| formula | symmetry | system | theory | remark | result |
|---|---|---|---|---|---|
| wurtzite GaN | P63mc | Li on Ga's site next to interstitial H, charge +1, spin 1, about Cs symmetry, nucleus: Ga with 4 N at 1.91 to 1.99 Å and 1 Li at 2.59 Å, 1.99 Å from the atom with the most spin, mean of 2 alike | r2SCAN on HSE06 geometries | - | ⁶⁹Ga quadrupolar coupling constant CQ 19.1 MHz; atomic spin population (Voronoi partitioning) -0.004 electrons |
| zincite (ZnO) | - | In_Zn–H_i complex, total magnetic moment 1 μB for q = +1 and 0 μB for q = 0, metastable configuration at q = +1 | DFT (r2SCAN) | one charge is never the lowest (negative U); the pair isn't bound at some charges; this method missed its lab check | (1+/0) level relative to the valence band maximum 0.44 eV; (1+/0) level's depth below the conduction band minimum 0.82 eV |
| gas-phase dissociative ionization e⁻ + TiCl3(hmds) → TiCl2(hmds)⁺ (rearranged) + Cl + 2 e⁻ | - | hmds: bis(trimethylsilyl)amido | B2GP-PLYP-D3(BJ)//ωB97X-D3(BJ) | not checked against measurements | Eth (thermochemical, 0 K) 10.47 eV |
| the reaction Zn(C2H5)(dmap)* → Zn(C2H5)* + dmap* on Ni(111) | - | dmap: 1-dimethylamino-2-propoxide | RPBE//rev-vdW-DF2 | this method puts whole depositions too far uphill | reaction energy for separately adsorbed reactants and products -0.37 eV |
| 4H-SiC | P63mc | P_Si–S_C complex, 4H polytype, charge +1, on the Si site with 4 C at 1.88 to 1.89 Å and the C site with 4 Si at 1.88 to 1.90 Å, atom: P with 3 C at 1.81 Å and 3 Si at 2.47 to 2.48 Å, part of the defect | HSE06 ΔSCF on r2SCAN geometries | such values missed their lab check, which had only other elements | P 2p core-level shift with respect to P_Si in the +1 charge state -1.83 eV |
| reaction Ti(CH3)2Cp2* → Ti(CH3)Cp2* + CH3* on Si-terminated C54-TiSi2(111) precovered with 2.8 (Cp) per nm² | - | lateral cell area: 1.82 nm² | harmonic transition-state theory on rev-vdW-DF2 | this method missed its lab check on clean surfaces' barriers; any barrier to entering the layer is left out; no saddle, and the path may rise further; may be too fast, as any rise to the separated fragments isn't counted | log10(reaction probability per collision from the gas) at 300 °C, site blocking by the layer ignored -0.8 |
| amorphous In-Ga oxide (In:Ga = 1:5) | - | Ga atom (bonded to 4 O; 3.05 Å from the defect) at interstitial H (charge -1; as H on metal; nearest metals Ga at 1.9 Å, In at 1.9 Å, Ga at 3.0 Å, Ga at 3.2 Å and Ga at 3.5 Å) | DFT (r2SCAN) | not checked against measurements; a learned potential made the glass; usually not the lowest form at this charge; without the cell's charged background, about 0.2 eV higher per unit of positive charge; with the core hole its sign may differ | initial-state chemical shift of the Ga 1s binding energy from its mean in the defect-free film 0.31 eV; Ga 1s binding energy shift in the initial-state approximation, relative to the same atom without the defect 0.54 eV |
| gaseous Hf(iPr)(NMe2)3⁻ | - | doublet, anion of: tris(dimethylamido)(isopropyl)hafnium | ωB97X-D3(BJ) | the ion is at best metastable | zero-point energy EZP 9.059 eV |
| bare (010) facet of the β polymorph of Ga2O3 | - | ordered monolayer of the thiol C18H38S (R-SH → RS* + H*, R = octadecyl, H* on a surface anion), 1.46 molecules per square nanometre, with 1 in the computational cell | r2SCAN+rVV10 on rev-vdW-DF2 geometries | not checked against measurements; the uncoated surface has a lower, rebuilt form; includes a rearrangement of the surface | energy change per molecule on reaction of the gas with the uncoated surface (negative if energy is released) -4.36 eV |
| amorphous In-Zn oxide (In:Zn = 1:3) | - | Zn atom (bonded to 4 O; 3.23 Å from the defect) at interstitial H (charge +1; as a hydroxyl; nearest metals Zn at 2.3 Å, Zn at 2.4 Å, In at 2.7 Å, Zn at 2.9 Å and Zn at 3.2 Å) | DFT (r2SCAN) | such values missed their lab check; a learned potential made the glass; includes a lasting rearrangement of the glass | ⁶⁷Zn quadrupolar coupling constant C_Q -15.1 MHz; η (EFG) 0.69 |
| Si0.5Ge0.5(100)-(2×1) with its dimer atoms each bearing one Cl | - | etch step (*Ge)(*Si)GeCl2 + Cl(g) → (*Si)GeCl3 + *Ge• (Cl• breaking the Ge-Ge back bond; once the site has reacted with 1 Cl2), at a site where one Ge atom starts bonded to Cl at 2.18, Cl at 2.27, Si at 2.44, Ge at 2.53 Å, 1.22 nm² cell | rev-vdW-DF2//r2SCAN+rVV10 | r2SCAN+rVV10 missed its lab check on barriers; includes the strain of a crowded layer; one random arrangement of the alloy; semilocal DFT tends to lower or remove radicals' barriers; the saddle may be that of another motion; without the halogen atom's spin-orbit coupling | TS energy relative to separated reactants -0.46 eV |
| amorphous In-Ga-Zn oxide (In:Ga:Zn = 5:1:3) | - | O atom (bonded to 2 In and 1 Ga; 3.93 Å from the defect) at interstitial H (charge -1; as H on metal; nearest metals In at 1.8 Å, In at 2.0 Å, Zn at 2.5 Å, Zn at 2.7 Å and In at 2.9 Å) | DFT (r2SCAN) | not checked against measurements; a learned potential made the glass; usually not the lowest form at this charge; without the cell's charged background, about 0.2 eV higher per unit of positive charge; with the core hole its sign may differ | initial-state chemical shift of the O 1s binding energy from its mean in the defect-free film -0.36 eV; O 1s binding energy shift in the initial-state approximation, relative to the same atom without the defect -0.29 eV |
| amorphous In-Ga-Zn oxide (In:Ga:Zn = 1:3:2) | - | Ga atom (bonded to 4 O; 3.61 Å from the defect) at an O vacancy holding one H (charge -1; as H on metal; the missing O was bonded to 2 Ga and 2 Zn; nearest metals Ga at 1.8 Å, Zn at 2.2 Å, Ga at 2.4 Å, Zn at 3.3 Å and Ga at 3.6 Å) | DFT (r2SCAN) | such values missed their lab check; a learned potential made the glass; metals trap two of the electrons, and in HSE06 such forms are almost never as stable as charge +1 | nuclear quadrupole coupling constant C_Q of ⁷¹Ga -19.5 MHz; η (EFG) 0.63 |
| noncentrosymmetric orthorhombic Pca2₁ polymorph of Hf0.5Zr0.5O2 | - | (101) film, 0% biaxial strain, Hf16Zr16O64 SQS cell, homogeneous polarization switching via the tetragonal phase | DFT (r2SCAN) | the same calculation in r2SCAN+rVV10 missed its lab check; real films switch at far lower fields | Ec,int from the path's maximum slope, forward direction 14.4 MV/cm; intrinsic coercive field for backward switching, from the steepest slope of the energy path 15.0 MV/cm |
| cubic Y2O3 | Ia-3 | Cu_Y, charge 0, spin 1, on the Y site with 6 O at a mean 2.28 Å, about S6 symmetry, nucleus: Y with 6 O at 2.24 to 2.33 Å, 3.97 Å from the atom with the most spin, mean of 6 alike | hybrid DFT (HSE06) | hardly checked against measurements for such a metal; the isotropic part lacks core polarization | ⁸⁹Y principal hyperfine coupling constant (smallest in magnitude) -0.74 MHz; intermediate-magnitude principal value of the ⁸⁹Y hyperfine tensor -0.78 MHz; largest-magnitude principal value of the ⁸⁹Y hyperfine tensor -1.91 MHz |
| acid hydrolysis of the Si–Si bond in the silicon cluster model SiH(OH)2-SiH3 by H3O⁺ in aqueous solution | - | with 3 extra water molecules treated explicitly, 1 mol L⁻¹ etchant, direct pathway involving no adduct | LC-ωPBE-D3(BJ)/SMD//B3LYP-D4 | this method missed its lab check; probably too high, as the hydronium must stay beside the bond | largest free energy barrier at 25 °C measured from the reactants or any preceding minimum 157.9 kJ/mol; log₁₀(k_TST/s⁻¹) per bond (25 °C, [etchant] = 1 M) -14.9 |
| amorphous In-Ga-Zn oxide (In:Ga:Zn = 4:1:1) | - | O atom (bonded to 2 In and 1 Ga at 1.89 to 2.24 Å), defect-free, quenched sample 5 | HSE06 on r2SCAN geometries | such values missed their lab check; a learned potential made the glass | ¹⁷O QCC (C_Q) 5.09 MHz |
| copper interfacial diffusion at the coincidence-lattice interface of Ru(0001) against Ti-terminated TiN(111) | - | 16:13 coincidence cell, rotation angle 13.9°, TiN strained by 0.3% and 0.3% | DFT (r2SCAN) | this method missed its lab check; an idealized interface | total activation energy for diffusion along [2-1-10] 3.93 eV; total activation energy for diffusion along [01-10] 3.93 eV; activation energy in the easiest direction minus the bulk value -0.82 eV; Ea,gb(min) − Ea,bulk + ΔE_seg -1.44 eV |
| Al3Zr | I4/mmm | free-standing 1.22 nm thick (101) film, D023 structure, 25 atomic layers, both faces Al-terminated and cut 0.49 Å above the next Al layer, 300 K, current along [010] | DFT (r2SCAN) | not checked against measurements | ballistic Landauer conductance per unit width at μ − EF = -0.2 eV 6.92 G₀/nm; ballistic Landauer conductance per unit width at μ − EF = -0.1 eV 6.84 G₀/nm; ballistic Landauer conductance per unit width at μ − EF = +0.1 eV 5.21 G₀/nm; ballistic Landauer conductance per unit width at μ − EF = +0.2 eV 5.07 G₀/nm |
| volume diffusion of C in fcc Ir | - | - | DFT (PBEsol) | the same calculation in r2SCAN missed its lab check | migration barrier of interstitial C 1.73 eV |
| B1-phase GaN with Mg occupying 25% and Mo occupying 8.33% of cation sites | - | zero pressure, one Ga32Mg12Mo4N48 SQS | r2SCAN+rVV10 | - | ECN of N 5.6; average bond length lav of N 2.107 Å |
| amorphous oxide of In and Zn in the atomic ratio 5:1 | - | In atom (bonded to 6 O; 3.23 Å from the defect) at an O vacancy holding two H (charge +2; as one H on metal and a hydroxyl; the missing O was bonded to 3 In; nearest metals In at 2.0 Å, In at 2.1 Å, In at 2.3 Å, Zn at 3.4 Å and In at 3.6 Å) | DFT (r2SCAN) | such values missed their lab check, which had only other elements; a learned potential made the glass | ¹¹⁵In quadrupolar coupling constant C_Q 103 MHz; η (EFG) 0.61 |
| bare AlN(10-10) | - | C atom (in C2H5; bonded to 2 H and C, and to Al of the surface) of reacted AlEt3 (split into C4H10Al (on Al and N) and C2H5 (on Al)), coverage 1.08 per nm² | r2SCAN ΔSCF on r2SCAN+rVV10 geometries | its lab check passed, but had no case like this; other products may be lower | C 1s binding energy (referenced to the vacuum level of the adsorbate-free surface, calibrated to one measured line) 288.24 eV |
| zircon-type HfSiO4 | - | Si_Hf–V_Hf complex, charge -1, spin 1/2, about C1 symmetry, nucleus: Hf with 8 O at 2.08 to 2.30 Å, 4.24 Å from the atom with the most spin | DD-PBE0 on HSE06 geometries | - | atomic spin population (Voronoi partitioning) 0.000 electrons |
| bilayer of α-In2Se3-type In2Te3 (fourfold side down) on α-In2Se3-type In2Te3 (fourfold side up) in AcBbA BaAcB stacking | - | site letters run upward through the stack, cations lowercase and anions uppercase | optB86b-vdW | not checked against measurements | valence band edge Ev relative to the vacuum above the top surface -5.593 eV; conduction band edge with respect to the vacuum level above the slab -5.193 eV |
| regular O atom near the interface of amorphous SiO2 on rutile SnO2(101) | - | 3.7 Å into the amorphous SiO2 from interface 1, total charge +1, reaction: O-H → H on another O, sought towards the channel's middle | DFT (r2SCAN) | one path at one site in one model; a higher saddle may be missing; not checked against measurements | reverse activation energy 1.19 eV |
| B1 MgO | - | Li_Mg–Na_Mg complex, global-minimum configuration found for each charge state | DFT (r2SCAN) | the pair may not be bound; not checked against measurements | algebraically smallest eigenvalue of Pij, the elastic dipole tensor, in the -2 charge state with EF at the valence-band edge (positive if the crystal expands) 7.1 eV; middle principal elastic dipole moment at charge -2, Fermi level at VBM (sign convention: positive expands the crystal) 7.2 eV; maximum principal elastic dipole, charge -2, EF − E_VBM = 0 (positive for expansion) 8.0 eV |
| breaking of the Si-O bond in a cluster model of SiO2, SiF3-OSi(OH)3, on reaction with H3PO4 in the aqueous phase | - | 2 extra explicit H2O, [etchant] = 1 M, associative pathway | LC-ωPBE-D3(BJ)/SMD//B3LYP-D4 | this method missed its lab check; the change with temperature is unreliable; a lower path may exist | log₁₀(k_TST/s⁻¹) per bond (80 °C, [etchant] = 1 M) 4.9; log₁₀(k_TST/s⁻¹) per bond (160 °C, [etchant] = 1 M) 4.2 |
| N2H4 adsorbed on Ru(10-15) precovered with 0.6 cymene per nm² | - | 1.69 nm² cell, cymene: p-cymene | RPBE//rev-vdW-DF2 | the same calculation in rev-vdW-DF2 missed its lab check on clean surfaces; the search may have missed a lower arrangement of the layer | energy of adsorption (negative = exothermic) -0.95 eV |
| gaseous In(CF3)3 | - | name: tris(trifluoromethyl)indium | binary-encounter-Bethe (BEB) theory on G0W0 levels//ωB97X-D3(BJ) | not checked against measurements | Maxwellian-averaged ionization rate coefficient at an electron temperature of 2 eV 8e-17 m³/s; Maxwellian-averaged ionization rate coefficient at an electron temperature of 3 eV 9.9e-16 m³/s; Maxwellian-averaged ionization rate coefficient at an electron temperature of 5 eV 9.8e-15 m³/s; Maxwellian-averaged ionization rate coefficient at an electron temperature of 10 eV 7.5e-14 m³/s |
| TS of the protolysis Mo(CH3O)Cl3(g) + CH3OH(g) → Mo(CH3O)2Cl2(g) + HCl(g) | - | via the spin-triplet route | ωB97X-D3(BJ) | - | interatomic distance R(Mo-Cl) of the cleaving bond 2.61 Å; Mayer bond order (MBO) of the Mo–Cl bond being broken 0.50; interatomic distance R(H-O) of the cleaving bond 1.36 Å; Mayer bond order (MBO) of the H–O bond being broken 0.24; interatomic distance R(Mo-O) of the incipient bond 1.94 Å; Mayer's bond order for the nascent molybdenum-oxygen bond 0.70 |
| baddeleyite-type HfO2 | - | Sr_Hf–Ta_Hf complex, charge 0, spin 1/2, about C1 symmetry, nucleus: Ta with 7 O at 1.86 to 2.23 Å, part of the defect, 3.87 Å from the atom with the most spin | hybrid DFT (HSE06) | transition-metal guests' couplings missed their lab check; the PAW potential made test molecules' isotropic parts too large; the isotropic part lacks core polarization; in a test radical the isotropic part was over 25% off the all-electron value | tantalum-181 hyperfine A-tensor principal value closest to zero -0.13 MHz; A(¹⁸¹Ta) principal component (intermediate in magnitude) -0.45 MHz; ¹⁸¹Ta A-tensor principal component with the largest absolute value -0.49 MHz |